Computed values

| formula | space group | case | theory | remark | formation energy [eV per atom] | experimental value |
|---|---|---|---|---|---|---|
| tetragonal IrPd2NiGe2 | P-4m2, #115 | - | DFT (PBE) | - | -0.39 | - |
| orthorhombic GeSiO4 | C222_1, #20 | - | DFT (PBE) | - | -2.20 | - |
| tetragonal HfTi3O8 | I-42m, #121 | - | SevenNet-l3i5 (machine-learned potential) | - | -3.07 | - |
| TiNbCN | I-4m2 | - | DFT (PBE) | doubtful: it includes the strain energy of another functional's geometry | -1.10 | - |
| TaWS4 | C2/m | sheet, 1 layer | PET-OMat-S (machine-learned potential) | doubtful: it includes the strain energy of another functional's geometry | -0.94 | - |
| orthorhombic Ti2Ni2SiGe | Pmn2_1, #31 | - | MS2 | doubtful: it includes the strain energy of another functional's geometry | -0.74 | - |
| Ba2SbVO6 | Pm | - | revPBE | - | -2.28 | - |
| orthorhombic PtPd3Ni2Si3 | Amm2, #38 | - | SevenNet-l3i5 (machine-learned potential) | - | -0.68 | - |
| LaIn3 | Pm-3m | - | vdW-DF-C09 | doubtful: it includes the strain energy of another functional's geometry | -0.49 | formation enthalpy = -49.94 kcal/mol (AuCu3 type, 298 K, DTA) |
| chalcopyrite MgSiP2 | I-42d | - | PET-OMat-S (machine-learned potential) | - | -0.43 | - |
| cubic Li8Se3S | Pm-3m, #221 | - | DFT (PBE) | - | -1.29 | - |
| monoclinic Mg3Zn2O5 | C2/m, #12 | - | SevenNet-0 (machine-learned potential) | - | -2.18 | - |
| monoclinic YScInGaN4 | P2/m, #10 | - | DFT (LDA) | - | -1.08 | - |
| monoclinic ScIn3O6 | Pc, #7 | - | SCAN | - | -2.33 | - |
| monoclinic Hf5ZrN6 | C2/m, #12 | - | PET-OMAD-S (machine-learned potential) | - | -1.95 | - |
| α-SnS | Pnma | - | rev-vdW-DF2 | doubtful: it includes the strain energy of another functional's geometry | -0.61 | formation enthalpy = -100 kJ/mol (298 K) |